Q: What does r2SCAN+rVV10 give for rubidium neodymium hafnium sulfide (Rb2Nd2HfS6) (space group C2/m, No. 12) (remark: 4f levels left out)?
A: The E above hull is 28 meV atom⁻¹, the ρ is 4.27 g/cm³ and the formation energy with SOC is -2.026 eV atom⁻¹.